First-principles data

HSE06 predicts that ScAl4Sb3P2 (space group P1) (remark: doubtful: it includes the strain energy of another functional's geometry) has an energy relative to the composition-weighted average of ScAl4P5 and ScAl4Sb5 in their I-4 forms of 40.81 meV/atom.